Simulation summary

Formula; Symmetry; System; Functional; Remark; Result
Heusler Co2TaAl; -; -; r²SCAN; -; "ρ 10.42 g cm⁻³; energy above the convex hull of competing phases -102 meV atom⁻¹; cohesive energy per atom 5.75 eV per atom; density of states at the Fermi level 0.19 per eV per atom"
coesite (SiO2); -; Zn interstitial defect (Zn_i); r2SCAN, against HSE06's band edges; -; "donor level below the CBM 3.04 eV; deepest defect transition level, from the nearer of the VBM and CBM 3.10 eV"
AgIn2I3; Pnma; (110) surface; r2SCAN+rVV10; perhaps lowered by a distortion; surface energy σ 0.23 J/m2
AgZnB4C16N16; C2/m, #12; -; r2SCAN+rVV10; -; B_0 20 GPa
monoclinic GaAlO3; -; (100)-oriented surface; r2SCAN+rVV10; -; VBM depth below vacuum 7.38 eV
titanium cobalt boride (TiCo2B4); Immm, #71; (112)-oriented surface; r²SCAN; -; "r²SCAN adsorption energy of H2O -0.89 eV; r²SCAN adsorption energy of NH3 -1.22 eV; H2O adsorption energy minus NH3 adsorption energy with the r2SCAN meta-GGA functional 0.331 eV"
lithium tin telluride (LiSnTe2); C2/c, #15; -; HSE; -; calculated band gap 0.00 eV
scandium hafnium nitride (ScHf5N6); C2/m, #12; (10-1)-oriented surface; r²SCAN; -; surface energy σ 1.67 J/m2
KHC5O4S2; P2_1/c, #14; -; r²SCAN; -; net magnetic moment μ 0.00 Bohr magnetons per atom
Mg4TcIn8Sn3As16; I-4m2; -; r2SCAN+rVV10; -; E_form -0.32 eV per atom
Ti6IrGa intermetallic; Pm-3, #200; -; GGA-PBEsol; -; surface energy of the most stable facet and termination 2.03 J/m2
NbPt6Cd; P4/mmm; -; r²SCAN; -; volume per atom 15.8 Å³ per atom